With DFT-r2SCAN, we obtain for cubic ZrZnF₆ a net moment of 0.0 μB per atom.